Calculated properties

A neutral Mg antisite on the Si site in Mg2Si [No. 225] (supercell size: 48 atoms) was studied in HSE06 (remark: doubtful), where its cell spin magnetic moment equals 0.233 μB and its highest spin magnetic moment among all atomic sites equals 0.001 μB.
An ultrathin sheet of SnTiNb2S8 [No. 8] (1-layer slab) was studied in r²SCAN+D3(BJ), where its nearest-neighbor distance averaged over all atoms equals 2.462 Å, its vertical distance between the top and bottom atoms equals 3.103 Å, its a equals 3.459 Å and its length of lattice vector b equals 12.14 Å.
An ultrathin sheet of TiP2O6F2 [No. 164] (2-layer-thick film) was studied in HSE06+D3, where its effective mass of electrons equals 0.98 m_e.
The (010) facet of Rb2CaZn2Se4 [No. 12] (film thickness 8.2 Å) was studied in HSE06, where its calculated Eg (direct) equals 2.062 eV.
A neutral In-site vacancy (site 1 of 5) in In5AlN5As [No. 1] (supercell size: 24 atoms) was studied in r²SCAN+D3(BJ) (remark: doubtful: a missing or small moment may come from starting with too little spin, or none), where its D(E) averaged from about 0.4 eV below to about 0.4 eV above EF equals 0.228 states/eV per atom.
The (110) surface of Rh4Al [I4/m] (8.4 Å film) was studied in HSE06, where its work function equals 4.70 eV.
The (110) facet of antifluorite Li2O (film thickness 14.6 Å) was studied in vdW-DF3-opt1, where its VBM depth below vacuum equals 5.17 eV.
The (001) surface of RbSbS2 [P-1] (11.5 Å film) was studied in PBEsol, where its CBM depth below vacuum equals 2.96 eV.
The (101) surface of alpha-TeO2 [P41212] (12.2 Å film) was studied in TM (remark: doubtful: it includes the strain energy of another functional's geometry), where its surface energy σ equals 0.43 J m-2.
Within r²SCAN, TaNi14Ga [No. 123] is found to have a D(E) averaged from about 0.4 eV below to about 0.4 eV above EF of 0.956 states/eV per atom, a spin polarisation in the vicinity of the Fermi level of -65.60 % and a highest spin magnetic moment among all atomic sites of 0.982 μB.
Within HSE06, Ru2PtCuAl2 [No. 123] is found to have a calculated band gap of 0.00 eV.
Within HSE06, the (11-20) facet of ScInSe2 [No. 160] (film thickness 5.7 Å) is found to have a VBM depth below vacuum of 5.09 eV.
The (11-20) facet of Pd2Ni2AgIn5 [No. 156] (film thickness 8.8 Å) was studied in r²SCAN, where its D(E) averaged from about 0.2 eV below to about 0.2 eV above EF equals 0.533 states/eV per atom.
Within HSE06, KY2MnO5 [No. 71] is found to have a net magnetization of 0.44 Bohr magnetons per atom.
A Cu dopant on a Pd site in Fe3PtPdNi3 [No. 99] (substitution level 1/4) was studied in HSE06 (remark: doubtful: the cells may be in different spin or electronic states, so their differences needn't come from the stated change), where its D(E) averaged from about 0.4 eV below to about 0.4 eV above EF equals 0.352 states/eV per atom, its spin polarisation in the vicinity of the Fermi level equals -54.55 % and its cell spin magnetic moment equals 50.57 μB.
Within r²SCAN, the (11-20) surface of PbSnSe2 [R-3m] (10.6 Å film) is found to have a work function of 4.15 eV.